{"formula": "TlSrF5", "sg": "C2/c", "xc": "r2SCAN+rVV10", "cell volume per atom [A^3/atom]": 13}
{"formula": "Mn2OF2", "sg": "P-3m1", "xc": "r2SCAN+rVV10", "site magnetic moment (max.) [μB]": 4.17, "magnetisation μ_0M [T]": 0.00, "magnetic energy difference ΔE = E_other − E_FM (lowest-energy other order) [meV per magnetic atom]": -62}
{"formula": "Al25Ga7In4N36 doped with magnesium", "xc": "VASP (PBE+U)", "trap energy E_T − E_V [eV]": 0.4499, "log₁₀ of the hole capture coefficient C_p [cm³/s]": -4.43, "E_em [eV]": 3.02, "radiative C_n [10⁻¹³ cm³/s]": 0.619}
{"formula": "Ca3Ni7Be2(0001) surface", "sg": "R-3m", "xc": "PET-MAD (on structures that it relaxed, not DFT)", "MLIP activation barrier E_a for N2 dissociation from the gas phase at MLIP-optimized geometries [eV]": 0.00, "dissociation barrier of adsorbed N2 (MLIP, on MLIP-relaxed structures) [eV]": 1.12}
{"formula": "ScPd3B", "sg": "Pm-3m", "xc": "r2SCAN+rVV10", "formation energy [eV atom⁻¹]": -0.5}
{"formula": "YAsO3", "sg": "P-1", "xc": "r2SCAN+rVV10", "cell volume per atom [A^3/atom]": 15}
{"formula": "GaAlSeS2", "sg": "P-3m1", "xc": "optB86b-vdW", "cell volume per atom [A^3/atom]": 21}
{"formula": "Ba2Pd", "sg": "Fm-3m", "case": "(111) surface", "xc": "r2SCAN+rVV10", "surface formation energy [J/m²]": 0.4}